beta-lithium aluminide, biaxially strained by -1% in the (111) plane; r2SCAN; volume 16 Å³ per atom